Calculated properties

Task: estimate the r²SCAN+rVV10 result for a surface Rh atom (bonded to 9 Rh, and to N of the adsorbate; 0.3 Å above the adsorbate-free surface's top heavy atom; one of 3 alike) beside intact adsorbed HfCp(NMe2)3 on bare (111)-oriented rhodium surface (adsorbed at an areal density of 1.01/nm²).
Answer: shortest Rh–Rh bond length 2.67 Å, d_max(Rh–Rh) 2.85 Å and r(Rh_surf–N_ads) 2.14 Å